{"compound": "YB12", "space_group": "Fm-3m", "method": "r2SCAN+D3(BJ)", "ΔH_f [eV per atom]": -0.3}
{"compound": "MnB2", "space_group": "P6/mmm", "method": "DFT (PBEsol)", "DOS near E_F (about ±0.4 eV) [states/eV per atom]": 0.272, "maximum local spin moment [μB]": 2.172, "E_MAE (easy axis > 0) [meV atom⁻¹]": -0.023, "K_u [MJ/m³]": -0.500, "m_L (most magnetic element) [μB]": 0.007, "observed": "ordered moment 2.6 μB (for Mn, 77 K)"}
{"compound": "C2H6N10O2", "space_group": "P-1", "method": "PBEsol+D3", "orientationally averaged effective hole mass (harmonic average) [m_e]": 3.223}
{"compound": "LaAg7O12", "space_group": "Im-3", "method": "WC", "DOS near E_F (about ±0.4 eV) [states/eV per atom]": 0.359}
{"compound": "Ge2Bi2S5", "space_group": "P-3m1", "system": "P-3m1 order with 14% unlike pairs", "method": "rev-vdW-DF2", "volume [Å³/atom]": 24}
{"compound": "CdZn5S6", "space_group": "R3", "system": "+4.5% uniaxial strain along [11-20]", "method": "mBJ", "orientationally averaged effective hole mass (harmonic average) [m_e]": 0.687}
{"compound": "Ga5P3As2", "space_group": "C2", "method": "DFT (PBEsol)", "onset energy of strong light absorption (abs. coeff. 10/μm) [eV]": 2.229, "reflectance at 589 nm [%]": 39.74, "index of refraction at 589 nm": 4.388, "extinction coefficient k at 589 nm": 0.312, "index of refraction at 193 nm": 1.144, "extinction coefficient k at 193 nm": 2.718}
{"compound": "IrSr6O", "space_group": "P-31m", "system": "+1.6% uniaxial strain along [0001], other dimensions held", "method": "r2SCAN meta-GGA", "mean nearest-neighbour (NN) spacing [angstrom]": 2.716, "shortest Ir–neighbor distance in the first coordination shell [angstrom]": 2.882, "d_max from Ir to its first coordination shell [angstrom]": 2.882}
{"compound": "MnLaO3", "space_group": "C2/m", "method": "HSE06 hybrid DFT", "remark": "not the ground state", "magnetization M [μ_B/atom]": 0.0}
{"compound": "Ag4Au", "space_group": "Immm", "method": "DFT (PBEsol)", "ΔH_f [eV per atom]": 0.0}
{"compound": "NbMn2Te6", "space_group": "C2/m", "system": "+0.8% biaxial strain in the (010) plane", "method": "HSE06 hybrid DFT", "theoretical VBM–CBM gap [eV]": 0.0}
{"compound": "PN2F5", "space_group": "Immm", "method": "TASK", "remark": "doubtful", "electron effective mass m* [m_e]": 4.75}